DFT results

GGA-PBEsol run on SiO2 (amorphous, surface OH: 4.1 nm⁻²), band of the antisymmetric C-H stretch of CH3 bonded to Si (4 modes per cell) at the reacting site after the step O-H* + SiMe3(OMe) → O-SiMe2(OMe)* + CH4, 1.5 nm² per periodic cell (remark: such values missed their lab check in r2SCAN+rVV10; one small patch, and a learned potential made the glass; the product may have lower forms) finished: harmonic wavenumber (intensity-weighted mean) = 3043 cm-1